hydrogenated amorphous SiCN with 39 atomic percent hydrogen (simulated as Si₃₆N₂₂C₂₈H₅₄), reaction Si-C + H2S → Si-SH + H-C of one molecule with one Si-C bond, at one 1.89 Å bond picked for a low transition state and for a low product, with the attacked Si bonded to 1 H, 1 N and 2 C, and the leaving C to 1 H and 3 Si at angles of 90°, 110° and 146° to the bond, with the molecule beside it, before it reacts by r²SCAN+rVV10 (remark: the glass is a bond-switching model) → Bader charge on the attacked Si atom 2.83 e, Bader charge on the leaving C atom -2.10 e, q_Bader(S of the molecule) 0.06 e, net atomic charge of the transferred H from Bader analysis -0.02 e
amorphous carbon-doped silicon oxide (SiCOH) with a methyl/Si molar ratio of unity (represented by Si₂₂C₂₂O₃₃H₆₆), reaction Si-CH3 + HCl → Si-Cl + CH4 of one molecule with one Si-CH3 bond, product state for one representative 1.84 Å Si–C bond, attacked Si initially coordinated by 3 O and 1 C, leaving C by 3 H and 1 Si at 110°, 111° and 112° to that bond by r²SCAN+rVV10 (remark: the glass is a bond-switching model) → Bader charge on the attacked Si atom 3.21 e, q_Bader(Cl of the molecule) -0.77 e
Si₄₄N₆₂H₂₆ model of a-SiN:H with 20% hydrogen content, reaction Si-H + H2O → Si-OH + H2 of one molecule with one Si-H bond, at one 1.48 Å bond picked as typical, with the attacked Si bonded to H at 1.48, N at 1.74, N at 1.75 and N at 1.78 Å, and the leaving H to 1 Si, in the product by r²SCAN+rVV10 (remark: the glass is a bond-switching model) → Bader charge on the attacked Si atom 3.12 e, q_Bader(O of the molecule) -1.47 e
OSG (SiCOH) with two methyl groups per three Si atoms (modeled as Si₂₇C₁₈O₄₅H₅₄), reaction Si-CH3 + HCl → Si-Cl + CH4 of one molecule with one Si-CH3 bond, at one 1.83 Å bond picked for a low transition state, with the attacked Si bonded to 3 O and 1 C, and the leaving C to 3 H and 1 Si at angles of 111°, 111° and 111° to the bond, before the molecule comes by r²SCAN+rVV10 (remark: the glass is a bond-switching model) → Bader charge on the attacked Si atom 3.15 e, Bader charge on the leaving C atom -0.69 e
glassy SiO₂, reaction Si-O + H2O → Si-OH + H-O of one molecule with one Si-O bond, TS structure for a 1.62 Å scissile bond chosen as representative, where the attacked silicon has 4 O ligands and the leaving oxygen binds 2 Si at 128° to the bond by r²SCAN+rVV10 (remark: a learned potential made the glass) → Bader charge on the attacked Si atom 3.26 e, Bader charge on the leaving O atom -1.54 e, q_Bader(O of the molecule) -1.39 e, net atomic charge of the transferred H from Bader analysis 0.65 e
glassy Si₄O₅N₂, reaction Si-N + HF → Si-F + H-N of one molecule with one Si-N bond, at one 1.73 Å bond picked as typical, with the attacked Si bonded to 2 O and 2 N, and the leaving N to 3 Si at angles of 107° and 129° to the bond, in the product by r²SCAN+rVV10 (remark: a learned potential made the glass; the attacked bond doesn't fully break) → Bader charge on the attacked Si atom 3.21 e, Bader charge on the leaving N atom -2.04 e, q_Bader(F of the molecule) -0.86 e, net atomic charge of the transferred H from Bader analysis 0.48 e
hydrogenated amorphous silicon carbonitride (SiCN:H) with 21% H (modelled as Si46N32C26H28), reaction Si-C + H2O → Si-OH + H-C of one molecule with one Si-C bond, at one 1.9 Å bond picked as typical, with the attacked Si bonded to 2 N and 2 C, and the leaving C to 2 H and 2 Si at angles of 107°, 110° and 112° to the bond, with the molecule beside it, before it reacts by r²SCAN+rVV10 (remark: the glass is a bond-switching model; other bonds change too) → Bader charge on the attacked Si atom 2.83 e, Bader charge on the leaving C atom -1.36 e, q_Bader(O of the molecule) -1.42 e, net atomic charge of the transferred H from Bader analysis 0.65 e
glassy Si₃N₄, reaction Si-N + HF → Si-F + H-N of one molecule with one Si-N bond, bare site, one typical 1.74 Å bond, target Si with 4 N neighbors, leaving N with 3 Si neighbors, angles to the bond 93° and 145° by r²SCAN+rVV10 (remark: a learned potential made the glass) → Bader charge on the attacked Si atom 3.04 e, Bader charge on the leaving N atom -2.31 e
H₁₂Si₁₀₈ model of a-Si:H with 10% H, reaction Si-Si + NH3 → Si-NH2 + H-Si of one molecule with one Si-Si bond, at one 2.36 Å bond picked as typical, with the attacked Si bonded to 4 Si, and the leaving Si to 4 Si at angles of 88°, 102° and 111° to the bond, before the molecule comes by r²SCAN+rVV10 (remark: a learned potential made the glass) → Bader charge on the attacked Si atom 0.00 e, Bader charge on the leaving Si atom 0.04 e
glassy MgSiO₃, reaction Si-O + H2O → Si-OH + H-O of one molecule with one Si-O bond, at one 1.55 Å bond picked for a low transition state, with the attacked Si bonded to 4 O, and the leaving O to 1 Si and 1 Mg at an angle of 151° to the bond, in the product by r²SCAN+rVV10 (remark: a learned potential made the glass; other bonds change too; the attacked bond doesn't fully break) → Bader charge on the attacked Si atom 3.24 e, Bader charge on the leaving O atom -1.47 e, q_Bader(O of the molecule) -1.48 e, net atomic charge of the transferred H from Bader analysis 0.63 e
hydrogenated amorphous silicon carbide (a-SiC:H, 42 at.% H, Si₄₀C₄₄H₆₀ cell), reaction Si-C + HF → Si-F + H-C of one molecule with one Si-C bond, at one 1.89 Å bond picked as typical, with the attacked Si bonded to 4 C, and the leaving C to 2 H and 2 Si at angles of 105°, 107° and 115° to the bond, at the transition state by r²SCAN+rVV10 (remark: the glass is a bond-switching model; the highest of 2 saddles; a higher saddle may lie on the way) → Bader charge on the attacked Si atom 2.64 e, Bader charge on the leaving C atom -0.76 e, q_Bader(F of the molecule) -0.83 e, net atomic charge of the transferred H from Bader analysis 0.09 e
methylated silica glass (SiCOH) with three Si atoms per methyl group (simulation cell Si₃₀C₁₀O₅₅H₃₀), reaction Si-O + NH3 → Si-NH2 + H-O of one molecule with one Si-O bond, at the saddle point for breaking one 1.63 Å bond between the attacked Si (bonded to 4 O) and the leaving O (bonded to 2 Si, bond angle 126°), selected for its low transition state by r²SCAN+rVV10 (remark: the glass is a bond-switching model) → Bader charge on the attacked Si atom 3.22 e, Bader charge on the leaving O atom -1.54 e, q_Bader(N of the molecule) -1.52 e, net atomic charge of the transferred H from Bader analysis 0.58 e
a-SiOCN (11 at.% H, Si₄₀O₄₀N₁₈C₁₀H₁₄ supercell), reaction Si-O + HF → Si-F + H-O of one molecule with one Si-O bond, at one 1.64 Å bond picked for a low product, with the attacked Si bonded to 3 O and 1 C, and the leaving O to 2 Si at an angle of 144° to the bond, in the product by r²SCAN+rVV10 (remark: the glass is a bond-switching model) → Bader charge on the attacked Si atom 3.12 e, Bader charge on the leaving O atom -1.44 e, q_Bader(F of the molecule) -0.87 e, net atomic charge of the transferred H from Bader analysis 0.64 e
glassy Hf₂Si₂O₅N₂, reaction Si-O + H2O → Si-OH + H-O of one molecule with one Si-O bond, at one 1.7 Å bond picked as typical, with the attacked Si bonded to 3 O and 1 N, and the leaving O to 2 Si and 1 Hf at angles of 121° and 127° to the bond, at the transition state by r²SCAN+rVV10 (remark: a learned potential made the glass; other bonds change too) → Bader charge on the attacked Si atom 3.09 e, Bader charge on the leaving O atom -1.49 e, q_Bader(O of the molecule) -1.34 e, net atomic charge of the transferred H from Bader analysis 0.67 e
amorphous Si₃₆F₈O₆₈ representing fluorosilicate glass (SiOF) with 7 at.% F, reaction Si-O + H2O → Si-OH + H-O of one molecule with one Si-O bond, at a representative 1.62 Å Si–O bond, attacked Si coordinated by 4 O, leaving O by 2 Si, Si–O–Si angle 150°, before adsorption of the molecule by r²SCAN+rVV10 (remark: the glass is a bond-switching model) → Bader charge on the attacked Si atom 3.28 e, Bader charge on the leaving O atom -1.64 e
glassy HfSiO₄, reaction Si-O + H2 → Si-H + H-O of one molecule with one Si-O bond, at one 1.65 Å bond picked as typical, with the attacked Si bonded to 4 O, and the leaving O to 1 Si and 2 Hf at angles of 95° and 127° to the bond, with the molecule beside it, before it reacts by r²SCAN+rVV10 (remark: a learned potential made the glass) → Bader charge on the attacked Si atom 3.23 e, Bader charge on the leaving O atom -1.51 e, net Bader charge on the reacting molecule's attacking H -0.02 e, net atomic charge of the transferred H from Bader analysis 0.02 e
a-SiBCN (8 at.% H, Si₂₈B₂₄N₅₄C₈H₁₀ supercell), reaction Si-C + NH3 → Si-NH2 + H-C of one molecule with one Si-C bond, at one 1.77 Å bond picked for a low transition state and for a low product, with the attacked Si bonded to 2 N and 1 C, and the leaving C to 1 B and 2 Si at angles of 110° and 117° to the bond, in the product by r²SCAN+rVV10 (remark: the glass is a bond-switching model; other bonds change too; the attacked bond doesn't fully break) → Bader charge on the attacked Si atom 3.00 e, Bader charge on the leaving C atom -2.07 e, q_Bader(N of the molecule) -1.67 e, net atomic charge of the transferred H from Bader analysis 0.04 e
x = 1.5 composition of a-SiOₓ modeled by Si₄₄O₆₆, reaction Si-Si + H2O → Si-OH + H-Si of one molecule with one Si-Si bond, at one 2.33 Å bond picked as typical, with the attacked Si bonded to 3 O and 1 Si, and the leaving Si to 1 O and 3 Si at angles of 104°, 108° and 114° to the bond, with the molecule beside it, before it reacts by r²SCAN+rVV10 (remark: the glass is a bond-switching model) → Bader charge on the attacked Si atom 2.28 e, Bader charge on the leaving Si atom 1.14 e, q_Bader(O of the molecule) -1.25 e, net atomic charge of the transferred H from Bader analysis 0.63 e
amorphous silicon oxycarbide with 9% C and no H (modelled as Si42C10O64), reaction Si-O + H2 → Si-H + H-O of one molecule with one Si-O bond, at one 1.61 Å bond picked as typical, with the attacked Si bonded to 4 O, and the leaving O to 2 Si at an angle of 121° to the bond, in the product by r²SCAN+rVV10 (remark: the glass is a bond-switching model; the attacked bond doesn't fully break) → Bader charge on the attacked Si atom 3.14 e, Bader charge on the leaving O atom -1.51 e, net Bader charge on the reacting molecule's attacking H -0.65 e, net atomic charge of the transferred H from Bader analysis 0.68 e
Si₃₂C₁₆O₄₈H₃₂ supercell representing OSG (SiCOH) with one CH₂ bridge per three oxygen bridges, reaction Si-C + HF → Si-F + H-C of one molecule with one Si-C bond, at one 1.85 Å bond picked for a low transition state, with the attacked Si bonded to 2 O and 2 C, and the leaving C to 2 H and 2 Si at angles of 107°, 108° and 120° to the bond, before the molecule comes by r²SCAN+rVV10 (remark: the glass is a bond-switching model) → Bader charge on the attacked Si atom 3.03 e, Bader charge on the leaving C atom -1.43 e
glassy ZrSiO₄, reaction Si-O + H2O → Si-OH + H-O of one molecule with one Si-O bond, at one 1.64 Å bond picked as typical, with the attacked Si bonded to 4 O, and the leaving O to 1 Si and 2 Zr at angles of 113° and 132° to the bond, in the product by r²SCAN+rVV10 (remark: a learned potential made the glass; other bonds change too) → Bader charge on the attacked Si atom 3.22 e, Bader charge on the leaving O atom -1.32 e, q_Bader(O of the molecule) -1.43 e, net atomic charge of the transferred H from Bader analysis 0.62 e
amorphous SiO₂ (OH/Si = 1/6, modeled as Si₃₆O₇₅H₆), reaction Si-OH + NH3 → Si-NH2 + H2O of one molecule with one Si-OH bond, at one 1.61 Å bond picked as typical, with the attacked Si bonded to 4 O, and the leaving O to 1 H and 1 Si at an angle of 119° to the bond, in the product by r²SCAN+rVV10 (remark: the glass is a bond-switching model) → Bader charge on the attacked Si atom 3.23 e, q_Bader(N of the molecule) -1.67 e
amorphous SiOₓ with x = 1.75 (modelled as Si40O70), reaction Si-O + HF → Si-F + H-O of one molecule with one Si-O bond, at one 1.62 Å bond picked as typical, with the attacked Si bonded to 4 O, and the leaving O to 2 Si at an angle of 125° to the bond, at the transition state by r²SCAN+rVV10 (remark: the glass is a bond-switching model; the attacked bond doesn't fully break) → Bader charge on the attacked Si atom 3.27 e, Bader charge on the leaving O atom -1.55 e, q_Bader(F of the molecule) -0.80 e, net atomic charge of the transferred H from Bader analysis 0.68 e
borophosphosilicate glass (Si₂₈B₆P₄O₇₅, B:P:Si = 3:2:14), reaction Si-O + HF → Si-F + H-O of one molecule with one Si-O bond, single typical site, bond length 1.62 Å, target Si coordination: 4 O, leaving O coordination: 2 Si, bond angle at O: 143°, evaluated for the reaction product by r²SCAN+rVV10 (remark: the glass is a bond-switching model) → Bader charge on the attacked Si atom 3.27 e, Bader charge on the leaving O atom -1.47 e, q_Bader(F of the molecule) -0.86 e, net atomic charge of the transferred H from Bader analysis 0.66 e
amorphous Si2N2O, reaction Si-O + H2O → Si-OH + H-O of one molecule with one Si-O bond, at one 1.63 Å bond picked for a low transition state, with the attacked Si bonded to 3 O and 1 N, and the leaving O to 2 Si at an angle of 120° to the bond, with the molecule beside it, before it reacts by r²SCAN+rVV10 (remark: a learned potential made the glass) → Bader charge on the attacked Si atom 3.22 e, Bader charge on the leaving O atom -1.63 e, q_Bader(O of the molecule) -1.36 e, net atomic charge of the transferred H from Bader analysis 0.69 e